## tetragonal NiAg2SnTe4 in I-42m, tetragonal
MS0 results
remark: doubtful: it includes the strain energy of another functional's geometry
energy of formation: -0.10 eV/atom